Computed values

Formula	System	Method	Remark	E_th (thermochemical, 0 K) [eV]
the gas-phase dissociative ionization e⁻ + WS3 → WS2⁺ + S + 2 e⁻	-	CCSD(T)//ωB97X-D3(BJ)	not checked against measurements; some of this molecule's thresholds have a large triples correction	12.74
the gas-phase dissociative electron attachment e⁻ + Hf(OMe)3(SMe) → Hf(OMe)3⁻ + SMe	-	ωB97M-V//ωB97X-D3(BJ)	not checked against measurements	3.56
gas-phase electron-impact dissociative ionization InCl2(NC4H8) + e⁻ → Cl⁺ + InCl(NC4H8) + 2e⁻	ligand: pyrrolidino	PBE0-D3(BJ)//ωB97X-D3(BJ)	not checked against measurements	16.48
gas-phase dissociative electron attachment e⁻ + HfCl3(dmp) → HfCl2(dmp) + Cl⁻	dmp: 3-dimethylaminopropyl	PBE0-D3(BJ)//ωB97X-D3(BJ)	not checked against measurements	1.78
F⁻ formation from gaseous LaF3 by electron-induced ion-pair dissociation, leaving LaF2⁺	-	B2GP-PLYP-D3(BJ)//ωB97X-D3(BJ)	not checked against measurements	8.96
H⁻ formation from gaseous MoHCl4 by electron-induced ion-pair dissociation, leaving MoCl4⁺	-	CCSD(T)//ωB97X-D3(BJ)	not checked against measurements	9.41
the gas-phase ion-pair formation e⁻ + NbO(NH2)2 → NbO(NH2)⁺ + NH2⁻ + e⁻	-	r2SCAN-D4//ωB97X-D3(BJ)	not checked against measurements	10.71
the gas-phase dissociative electron attachment e⁻ + FeCl(CO)4 → FeCl(CO)3⁻ + CO	-	PBE0-D3(BJ)//ωB97X-D3(BJ)	not checked against measurements; the double hybrid and the other functionals disagree	-1.70
H⁺ + Sn + 2e⁻ channel in the electron ionization of gas-phase SnH	-	PBE0-D3(BJ)//ωB97X-D3(BJ)	not checked against measurements; an atom's spin-orbit lowering may be too small	16.10
OH⁻ formation from gaseous TeO2(OH) by electron-induced ion-pair dissociation, leaving TeO2⁺	-	ωB97M-V//ωB97X-D3(BJ)	not checked against measurements	10.67
gas-phase dissociative ionization e⁻ + MgH(OEt) → Mg(OEt) + H⁺ + 2 e⁻	-	ωB97M-V//ωB97X-D3(BJ)	not checked against measurements	16.54
the gas-phase dissociative electron attachment e⁻ + BH(NMe3) → BH⁻ + NMe3	-	CCSD(T)//ωB97X-D3(BJ)	not checked against measurements; a ground state's spin is unsure	0.95
reaction SnF4(AsH3)(g) + e⁻ → SnF3(AsH3)⁺(g) + F(g) + 2e⁻	-	PBE0-D3(BJ)//ωB97X-D3(BJ)	not checked against measurements	12.20
dissociative electron ionisation of an isolated MoOCl(OH) molecule into MoOCl⁺, neutral OH and 2 outgoing electrons	-	B2GP-PLYP-D3(BJ)//ωB97X-D3(BJ)	not checked against measurements	12.81
reaction RuI3(g) + e⁻ → RuI2⁺(g) + I(g) + 2e⁻	-	B2GP-PLYP-D3(BJ)//ωB97X-D3(BJ)	not checked against measurements; includes a large, rough spin-orbit shift; a ground state's spin is unsure	10.43
the gas-phase dissociative ionization e⁻ + InH(OMe)2 → In(OMe)2⁺ + H + 2 e⁻	-	B2GP-PLYP-D3(BJ)//ωB97X-D3(BJ)	not checked against measurements	10.15
gas-phase electron-impact dissociative ionization SiCl2(NCO) + e⁻ → Cl⁺ + SiCl(NCO) + 2e⁻	-	PBE0-D3(BJ)//ωB97X-D3(BJ)	not checked against measurements	16.01
gas-phase electron-impact dissociative ionization RuBr3 + e⁻ → Br⁺ + RuBr2 + 2e⁻	-	PBE0-D3(BJ)//ωB97X-D3(BJ)	not checked against measurements	13.79
gas-phase dissociative electron attachment e⁻ + GeMe2(SiH3) → GeMe2⁻ + SiH3	-	PBE0-D3(BJ)//ωB97X-D3(BJ)	not checked against measurements	1.43
the gas-phase ion-pair formation e⁻ + SnCl(NH2) → SnCl⁺ + NH2⁻ + e⁻	-	r2SCAN-D4//ωB97X-D3(BJ)	not checked against measurements	9.85
gas-phase electron-impact dissociative ionization RuO2Cl2 + e⁻ → O⁺ + RuOCl2 + 2e⁻	-	B2GP-PLYP-D3(BJ)//ωB97X-D3(BJ)	not checked against measurements; a ground state's spin is unsure	17.80
loss of H⁻ from SnH2(OH)2 on gas-phase electron attachment to leave neutral SnH(OH)2	-	ωB97M-V//ωB97X-D3(BJ)	not checked against measurements	2.32
gas-phase dissociative electron attachment e⁻ + C6H5I → Ph⁻ + I	parent molecule: iodobenzene	CCSD(T)//ωB97X-D3(BJ)	not checked against measurements	1.72
GeFI2⁻ formation by electron attachment to gas-phase GeFI3 with loss of a neutral iodine atom	-	PBE0-D3(BJ)//ωB97X-D3(BJ)	not checked against measurements	-1.28